| Formula | Space group | Functional | Density of states within about 0.2 eV of the Fermi energy [states/eV per atom] | Average Fermi velocity [10⁵ m/s] |
|---|---|---|---|---|
| hexagonal MoAs | P-6m2 | HSE06 | 0.323 | 7.130 |